{"compound": "Nb8Al", "space_group": "Fmmm, No. 69", "method": "GFN1-xTB (tight binding)", "remark": "without LO-TO splitting", "highest phonon wavenumber at q = 0 (without LO–TO splitting) [cm^-1]": 225}
{"compound": "BaIrSiO6", "space_group": "P312, No. 149", "method": "HSE12s", "wavenumber of the lowest-lying optical phonon at the Brillouin zone centre (negative if imaginary) [cm^-1]": 89.85}
{"compound": "Mg3Y3CuSi2", "space_group": "P-62m, No. 189", "method": "PET-OMat-S (machine-learned potential)", "single-crystal elastic constant C44 [GPa]": 65.10, "Voigt-Reuss-Hill Poisson ratio ν_VRH": 0.212, "longitudinal wave velocity of the polycrystalline aggregate [km s⁻¹]": 5.831, "vt (polycrystal) [km s⁻¹]": 3.525, "Debye characteristic temperature from elastic data [K]": 418.6}
{"compound": "PbHg2MgTe4", "space_group": "I-4, No. 82", "method": "MACE-MPA-0 (machine-learned potential)", "wavenumber of the lowest-lying optical phonon at the Brillouin zone centre (negative if imaginary) [cm^-1]": 12.43}
{"compound": "SrPtO3", "space_group": "Imma, No. 74", "system": "+2% biaxial strain in the (100) plane", "method": "MACE-MPA-0 (machine-learned potential)", "volume per atom [Å³ per atom]": 13.4}
{"compound": "NdNiSi3", "space_group": "I4mm, No. 107", "method": "GGA-PBEsol", "heat of formation [eV atom⁻¹]": -0.76}
{"compound": "ordered ZrCuSiAs0.5P0.5", "space_group": "P4mm, No. 99", "method": "GGA-PBEsol", "single-crystal elastic constant C33 [GPa]": 206.7, "single-crystal elastic constant C44 [GPa]": 95.01, "Voigt-Reuss-Hill Poisson ratio ν_VRH": 0.240, "longitudinal wave velocity of the polycrystalline aggregate [km s⁻¹]": 6.465, "vt (polycrystal) [km s⁻¹]": 3.782, "Debye characteristic temperature from elastic data [K]": 503.4}
{"compound": "wurtzite magnesium telluride", "method": "GGA-PBEsol", "wavenumber of the lowest-lying optical phonon at the Brillouin zone centre (negative if imaginary) [cm^-1]": 36.47, "mean electronic dielectric constant ε∞": 5.596, "long-wavelength refractive index n∞ averaged over polarisation directions": 2.366, "optical anisotropy Δn (ne − no)": 0.026}
{"compound": "hexagonal close-packed titanium", "method": "AM05", "product of resistivity and electron mean free path in the ab plane [10⁻¹⁶ Ω m²]": 12.41, "(ρλ)_c [10⁻¹⁶ Ω m²]": 9.765}
{"compound": "ordered Mg2LaAl0.5In0.5O", "space_group": "I4/mmm, No. 139", "method": "MACE-MPA-0 (machine-learned potential)", "wavenumber of the lowest-lying optical phonon at the Brillouin zone centre (negative if imaginary) [cm^-1]": -41.22}
{"compound": "BaInBi", "space_group": "P3m1, No. 156", "method": "RPA@r2SCAN", "heat of formation [eV atom⁻¹]": -0.70}
{"compound": "cobalt monosilicide", "space_group": "P63/mmc, No. 194", "method": "AM05", "remark": "doubtful: it includes the strain energy of another functional's geometry", "structural energy difference relative to the P213 form [meV atom⁻¹]": 355.8}